{"compound": "HCO adsorbed on Mo(321) precovered with 7.2 Cl per nm²", "system": "1.11 nm² cell", "method": "rev-vdW-DF2", "remark": "this method missed its lab check on clean surfaces", "ΔEf (vs. CH4(g), H2O(g), H2(g)) [eV]": 0.78, "adsorption energy penalty vs. the clean surface (positive = weaker binding) [eV]": 0.60}